Simulation summary

| Formula | Case | Method | Remark | Result |
|---|---|---|---|---|
| In-Ga-Zn oxide (amorphous, 4:2:3 metal atomic ratio) | metal with a share of the trapped electrons at interstitial H (charge -1; with two electrons trapped on metals) | r²SCAN ΔSCF | not checked against measurements; a learned potential made the glass; without the cell's charged background, about 0.2 eV higher per unit of positive charge; most sites may ionize in a larger cell; some sites include a lasting rearrangement of the glass; most sites are probably less stable than at charge +1 | In 3d XPS binding-energy shift from the element's average in the defect-free film (mean over 28 In-occupied sites) -0.48 eV; In 3d binding energy minus its mean value in the defect-free film (minimum over 28 In sites) -0.98 eV; In 3d core-level binding energy shift relative to the In average in the defect-free film (maximum over 28 sites where the atom is In) 0.09 eV; mean In 3d core-level binding-energy shift over the 8 sites bonded to 3 O (relative to the In mean in the defect-free film) -0.45 eV; mean In 3d core-level binding-energy shift over the 15 sites bonded to 4 O (relative to the In mean in the defect-free film) -0.49 eV; mean In 3d core-level binding-energy shift over the 5 sites bonded to 5 O (relative to the In mean in the defect-free film) -0.47 eV |
| amorphous InGaZnO4 of low density (4.75 g/cm³) | nearest metal to an H on metal at an O vacancy holding one H (charge -1; with two electrons trapped on metals) | HSE06 ΔSCF on r²SCAN geometries | not checked against measurements; a learned potential made the glass; without the cell's charged background, about 0.2 eV higher per unit of positive charge; some sites may ionize in a larger cell; some sites aren't minima in HSE06; most sites are probably less stable than at charge +1 | In 3d XPS binding-energy shift from the element's average in the defect-free film (mean over 4 In-occupied sites) 0.07 eV; In 3d binding energy minus its mean value in the defect-free film (minimum over 4 In sites) -0.46 eV; In 3d core-level binding energy shift relative to the In average in the defect-free film (maximum over 4 sites where the atom is In) 0.34 eV |
| In-Ga-Zn oxide (amorphous, 5:1:3 metal atomic ratio) | In atom (neighbours O at 2.05, 2.12 and 2.16 Å; H at 1.71 and 2.39 Å; nearest metal Zn at 2.99 Å; 1.71 Å from the defect) at an O vacancy holding two H (charge 0; as two H on metals; the missing O was bonded to 3 In and 1 Ga; nearest metals Ga at 1.9 Å, In at 2.3 Å, In at 2.3 Å, In at 2.4 Å and In at 3.5 Å) | HSE06 ΔSCF on r²SCAN geometries | not checked against measurements; a learned potential made the glass | XPS chemical shift ΔE_b of the In 3d level relative to its mean in the defect-free film 0.27 eV |
| amorphous ternary oxide containing indium and gallium in a mole ratio of 3 to 1 | In atom (neighbours O at 2.07, 2.07, 2.12, 2.18 and 2.34 Å; nearest metal In at 3.08 Å; 3.35 Å from the defect) at interstitial H (charge +1; as a hydroxyl; nearest metals Ga at 2.3 Å, In at 2.6 Å, In at 2.8 Å, In at 3.0 Å and In at 3.0 Å) | HSE06 ΔSCF on r²SCAN geometries | not checked against measurements; a learned potential made the glass; without the cell's charged background, about 0.2 eV higher per unit of positive charge | XPS chemical shift ΔE_b of the In 3d level relative to its mean in the defect-free film 0.17 eV |
| amorphous In-Zn oxide (In:Zn = 1:1) | metal atom (of those within 4 Å) whose 1s level changes most at an O vacancy (charge +2) | HSE06 ΔSCF on r²SCAN geometries | not checked against measurements; a learned potential made the glass; without the cell's charged background, about 0.2 eV higher per unit of positive charge; some sites aren't minima in HSE06; some sites include a lasting rearrangement of the glass | In 3d XPS binding-energy shift from the element's average in the defect-free film (mean over 7 In-occupied sites) 0.11 eV; In 3d binding energy minus its mean value in the defect-free film (minimum over 7 In sites) -0.34 eV; In 3d core-level binding energy shift relative to the In average in the defect-free film (maximum over 7 sites where the atom is In) 0.42 eV |
| c-diindium trioxide | As on the O site, charge +1, atom: In with 4 O at 2.08 to 2.18 Å and 1 As at 2.40 Å, 2.4 Å from the defect | PBEsol ΔSCF on r²SCAN geometries | such values missed their lab check, which had only other elements | In 3d core-level shift relative to the same site in the perfect crystal 0.34 eV; In 3d binding energy minus its site-averaged value in the defect-free lattice 0.35 eV |
| In-Ga-Zn oxide (amorphous, 5:1:6 metal atomic ratio) | In atom (with a share of the trapped electrons; neighbours O at 2.18, 2.25 and 2.27 Å; nearest metal Zn at 2.56 Å; 3.16 Å from the defect) at an O vacancy holding one H (charge -1; as H on metal; the missing O was bonded to 2 In and 2 Zn; nearest metals Zn at 1.9 Å, In at 2.1 Å, In at 2.1 Å, Zn at 2.5 Å and In at 3.2 Å) | HSE06 ΔSCF on r²SCAN geometries | not checked against measurements; a learned potential made the glass; it may ionize in a larger cell; metals trap two of the electrons, and in HSE06 such forms are almost never as stable as charge +1; without the cell's charged background, about 0.2 eV higher per unit of positive charge | XPS chemical shift ΔE_b of the In 3d level relative to its mean in the defect-free film -0.46 eV |
| In-Ga-Zn oxide (amorphous, 3:1:2 metal atomic ratio) | In atom (with a share of the trapped electrons; neighbours O at 2.19, 2.19 and 2.23 Å; H at 2.33 Å; nearest metal In at 3.02 Å; 2.1 Å from the defect) at an O vacancy holding one H (charge -1; as H on metal; the missing O was bonded to 2 In, 1 Ga and 1 Zn; nearest metals Zn at 1.9 Å, Ga at 2.0 Å, In at 2.1 Å, In at 2.4 Å and Ga at 3.4 Å) | LAK ΔSCF on r²SCAN geometries | not checked against measurements; a learned potential made the glass; it may ionize in a larger cell; metals trap two of the electrons, and in HSE06 such forms are almost never as stable as charge +1; without the cell's charged background, about 0.2 eV higher per unit of positive charge | XPS chemical shift ΔE_b of the In 3d level relative to its mean in the defect-free film -0.38 eV |